We ran r²SCAN+U shifted to the HSE06 gap on KIn2WF8 in C2/m and found that its calculated onset–gap separation (E_onset − E_gap) is 0.08 eV, its absorption threshold for vertical transitions at α = 10 μm⁻¹ is 1.09 eV, its direct absorption coefficient at 589 nm is 5.2 per μm and its ideal PCE at 0.5 μm absorber thickness (direct transitions only) is 26.8 %.